{"compound": "PtPdSi", "space_group": "C2/m", "system": "(001) surface plane", "method": "PET-MAD (on structures that it relaxed, not DFT)", "activation energy for dissociative chemisorption of CO2(g) (ML potential energies and geometries) [eV]": 0.73, "activation energy for CO2* dissociation (ML potential energies and geometries) [eV]": 1.01}